According to r2SCAN+rVV10, VReSe2Te2 in P-6m2 has a DOS within ~0.2 eV of EF of 0.408 states/eV per atom, a spin polarization near EF of 15.36 % and a maximum local spin moment of 1.055 Bohr magnetons.